Computed values

Q: What does r2SCAN meta-GGA give for Al₅W (P6₃22) (remark: not checked against measurements)?
A: The Al-s fraction of the projected DOS at the Fermi energy is 12 %, the Al-p fraction of the projected DOS at the Fermi energy is 42 %, the Al d contribution to the projected density of states at the Fermi level is 4 %, the W-p fraction of the projected DOS at the Fermi energy is 1 % and the W d contribution to the projected density of states at the Fermi level is 41 %.

Q: What does transition-state theory on r2SCAN+rVV10 give for the reaction B-O + H2O → B-OH + H-O of one molecule with one B-O bond in borophosphosilicate glass (Si₂₈B₆P₄O₇₅, B:P:Si = 3:2:14) (one typical site, d(B–O) = 1.37 Å, ∠B–O–Si = 138°, attacked B coordination 3 O, leaving O coordination 1 B + 1 Si) (remark: not checked against measurements; the glass is a bond-switching model; no tunnelling or back reaction)?
A: The log₁₀ A (pre-exponential factor A in s⁻¹, with zero-point correction, 25 °C) is 13.8, the log10 of the rate constant in s⁻¹ from the pre-reaction complex at 400 °C is 2.6, the decadic logarithm of the rate in s⁻¹, normalised per bond, with the dissolved molecules in equilibrium with 1 bar of gas at 400 °C is -0.9, the log₁₀ A (pre-exponential factor A in s⁻¹, with zero-point correction, 400 °C) is 12.7, the log10 of the rate constant in s⁻¹ from the pre-reaction complex at 900 °C is 6.5 and the decadic logarithm of the rate in s⁻¹, normalised per bond, with the dissolved molecules in equilibrium with 1 bar of gas at 900 °C is 1.6.

Task: estimate the optB88-vdW//rev-vdW-DF2 result for atomic Cl adsorbed on Si-terminated C49-TiSi2(021) (axes a < c < b) (remark: the same calculation in rev-vdW-DF2 missed its lab check).
Answer: binding energy to the surface (negative if bound) -3.72 eV and ΔEf [HCl(g)/H₂(g) reference] -1.52 eV

Task: estimate the a mean-field microkinetic model on RPBE//rev-vdW-DF2 (worse than guessing on published processes) result for thermal ALD of Ru on Ru(0001) from Ru(C6H6)(chd), then O2, then CH3OH (doses: 10 Pa for 2 s then 100 Pa for 10 s then 100 Pa for 10 s, with 5 s purges, chd: 1,3-cyclohexadiene) (remark: this model missed its lab check; the model has no sink for the precursor's carbon, so any that stays limits growth; etching; that may be false, as this functional puts deposition too far uphill; etching may be this functional's error).
Answer: net growth per cycle of ruthenium at a deposition temperature of 400 °C -1.1 atoms/nm²

Q: What does r2SCAN-D4//ωB97X-D3(BJ) give for dissociative electron attachment to gas-phase AlClBr yielding AlBr⁻ + Cl (remark: not checked against measurements)?
A: The thermodynamic threshold energy at 0 K is 2.90 eV.

Q: What does transition-state theory on ωB97M-V//PBE0-D3(BJ) give for the gas-phase reaction Mg(tBu)2 → MgH(tBu) + Me2C=CH2 (remark: not checked against measurements)?
A: The log10 of the first-order rate coefficient at the high-pressure limit, in s⁻¹, at 200 °C is -1.4, the log10 of the first-order rate coefficient at the high-pressure limit, in s⁻¹, at 300 °C is 1.3 and the log10 of the first-order rate coefficient at the high-pressure limit, in s⁻¹, at 400 °C is 3.3.

Q: What does transition-state theory on r2SCAN+rVV10 give for one Xe atom in low-density SiO₂ glass (closest guest–host pair Xe···O at 2.93 Å, in one cell's bottleneck, bounded by a ring of 10 Si plus 10 O and centred 2.04 Å from the nearest atom of the glass without the guest) (remark: not checked against measurements; the glass is a bond-switching model; uncertain by an order of magnitude or more; a real film may be far more permeable)?
A: The decadic logarithm of the gas permeability coefficient in mol·m⁻¹·s⁻¹·Pa⁻¹ for that cell at infinite dilution and 200 °C is -31.4, the decadic logarithm of the gas permeability coefficient in mol·m⁻¹·s⁻¹·Pa⁻¹ for that cell at infinite dilution and 400 °C is -26.3 and the decadic logarithm of the gas permeability coefficient in mol·m⁻¹·s⁻¹·Pa⁻¹ for that cell at infinite dilution and 900 °C is -21.1.

Q: What does r2SCAN meta-GGA give for an erbium-for-indium substitution in InAs (neutral) (remark: the host's gap nearly or wholly closes in this functional)?
A: The isotropic on-site force constant of Er is 9.4 eV/Å².

Task: estimate the r2SCAN meta-GGA result for Mg_{Si} in β-silicon nitride (P6₃/m) (spin state with total moment 1 μB for defect charge -1 and 0 μB for defect charge -2) (remark: this method missed its lab check).
Answer: (2-/-) defect level above the top of the valence band 0.90 eV and (2-/-) defect level below the bottom of the conduction band 4.09 eV

Q: What does r2SCAN-D4//ωB97X-D3(BJ) give for cleavage of the IrI(CO)₂–CO bond in gas-phase IrI(CO)₃ (remark: not checked against measurements)?
A: The BDE at 0 K is 1.69 eV.

Q: What does HSE06 hybrid DFT give for the V_{Al}–V_{N} center in aluminum nitride (AlN) (charge +3, spin 3/2, about Cs symmetry, nucleus: Al with 4 N at 1.87 to 1.88 Å, 1.88 Å from the atom with the most spin, mean of 2 alike) (remark: a state with opposed spins is lower; the ground state is unsure; the isotropic part lacks core polarization)?
A: The principal ²⁷Al hyperfine coupling of smallest magnitude is -8.74 MHz, the aluminum-27 A-tensor principal value ranked second by magnitude is -10.0 MHz and the principal ²⁷Al hyperfine coupling of largest magnitude is -10.3 MHz.

Task: estimate the ωB97M-V//r2SCAN+rVV10 result for the reaction Al(C2H5)2* + F* + C2H6(g) → Al(C2H5)3* + HF(g) at a top Al atom (originally bonded to 5 F) on amorphous-state AlF₃ (1.39 nm² slab cell) (remark: not checked against measurements; a state may be metastable; one site of one small amorphous model).
Answer: ligand uptake energy (negative = exothermic) 3.11 eV